compound & case & theory & remark & TS distance between the H and Ge atoms that become bonded [Å] & TS distance between the Si and Ge atoms that become bonded [Å] & d(Si–H) at the TS (bond cleaved) [Å] & lower bound on the imaginary mode frequency at the first-order saddle point [cm⁻¹] \\
\hline
Ge(001) 2×1 surface without co-adsorbates & reaction SiH2CH3* → SiH(CH3)* + H* (decomposition of an adsorbed fragment; the group's H moves to a surface Ge atom that is bonded to its site, and its Si atom bonds to a surface Ge atom that is bonded to its site) at neighbouring atoms of two dimers in one row (Ge-SiH2CH3 and Ge-H), 2.56 nm² simulation cell & r²SCAN+rVV10 & the reference surface relaxed to a lower form & 1.60 & 2.56 & 2.21 & 201 \\